Computed values

Within transition-state theory on rev-vdW-DF2//r²SCAN+rVV10, Mo(CO)6 adsorbed on a full inhibitor layer of benzaldehyde (bound by benzaldehyde → benzaldehyde*; 2.2 per nm²) on bare TiN(100) (1.78 nm² cell) (remark: not checked against measurements; its electronic state is in doubt; with estimated vibrations) is found to have a log10 of the rate coefficient for molecular desorption in s⁻¹ at 150 °C of 11.8.
Within transition-state theory on r²SCAN+rVV10, the reaction AlH3(NMe3) → AlH3* + NMe3 (AlH3(NMe3) = trihydrido(trimethylamine)aluminium) at a full inhibitor layer of (dimethylamino)trimethylsilane (bound by SiMe3(NMe2) + H* → SiC3H9* + C2H7N; 0.7 per nm²) on methylated a-SiO2 slab modeling SiOCH, bearing 2.8 Si-CH3 groups and 1.4 OH groups per nm² (1.45 nm² periodic slab, gas held at 10 Pa) (remark: not checked against measurements; no saddle was found; one patch of a glass that a learned potential made; the products lie above the transition state; the slab may have a lower form; with estimated vibrations) is found to have a base-10 logarithm of the per-site net rate in s⁻¹ at 150 °C, assuming no competing reactions of -4.8, a base-10 logarithm of the per-site net rate in s⁻¹ at 250 °C, assuming no competing reactions of -3.6 and a base-10 logarithm of the per-site net rate in s⁻¹ at 350 °C, assuming no competing reactions of -3.0.
Within transition-state theory on rev-vdW-DF2//r²SCAN+rVV10, the reaction Ru(acac)3 → Ru(acac)2* + acac* (Ru(acac)3 = tris(acetylacetonato)ruthenium) at a full inhibitor layer of acetic acid (bound by AcOH → C2H3O2* + ½ H2; 7.6 per nm²) on clean (0001) surface of ruthenium (1.57 nm² periodic slab, gas held at 10 Pa) (remark: not checked against measurements; a surface atom is drawn up, over an unknown barrier; from a constrained structure, not a true saddle; with estimated vibrations) is found to have a log10(k/s⁻¹) from the adsorbed state at 250 °C of -46.2.
WOCl4 adsorbed on a full inhibitor layer of (dimethylamino)trimethylsilane (bound by SiMe3(NMe2) + H* → SiC3H9* + C2H7N; 2.7 per nm²), less one molecule per cell, on amorphous Al2O3 with 7.2 OH per 100 Å² of surface (slab cell with a surface area of 1.11 nm²) was studied in ωB97M-V//r²SCAN+rVV10 (remark: not checked against measurements; one patch of a glass that a learned potential made; the adsorbed precursor has a lower state, perhaps behind a barrier; the slab has a lower form), where its adsorption energy for molecular (undissociated) adsorption, negative if favorable equals -1.44 eV.